DFT (LDA) gives BeCo3Ta2 [R-3m] (in the Ta2BeNb3 lattice) a net spin moment of 0.66 Bohr magnetons per atom.
DFT (LDA) predicts that Cu2Sb-type manganese aluminum germanide (+2% biaxial strain parallel to (110)) has a net spin moment of 0.69 Bohr magnetons per atom. In the lab, unstrained MnAlGe (Cu2Sb type, P4/nmm) shows a saturation moment per atom of 0.567 μB (spontaneous moment).